Computed values

Formula; Space group; Method; Remark; ΔE_f [eV/atom]
AgGa5S4Se4; No. 111; r2SCAN+D3(BJ)-ATM; -; -0.73
Au-Cu-Al compound Au4CuAl; No. 65; SCAN; doubtful: it includes the strain energy of another functional's geometry; -0.30
thallium gold antimonide (TlAu2Sb); No. 6; DFT-LDA; doubtful: it includes the strain energy of another functional's geometry; -0.02
Mg-Pd-Ag compound Mg2PdAg; No. 225; DFT (PBEsol); -; -0.47
Li3Nb3Fe2OsSn3; No. 44; MACE-MPA-0 (machine-learned potential); -; -0.22
Sc-Ru-Pt compound Sc3Ru2Pt; No. 65; r2SCAN+rVV10; -; -0.91
Mg3SeO2; No. 36; hybrid DFT (HSE06); doubtful: it includes the strain energy of another functional's geometry; -2.26
sodium indium selenide (NaInSe2); No. 160; DFT (r2SCAN); -; -0.98
Sr-Ti-Pt-Al compound SrTiPt2Al; No. 119; hybrid DFT (HSE06); doubtful: it includes the strain energy of another functional's geometry; -0.93
Sr2SeH2; No. 139; MACE-MPA-0 (machine-learned potential); -; -1.15
Hf-Nb-Au-In compound HfNb3AuIn; No. 1; BLYP; doubtful: it includes the strain energy of another functional's geometry; -0.06
lead germanide (PbGe3); No. 63; PET-MAD-S 1.6 (machine-learned potential); -; 0.14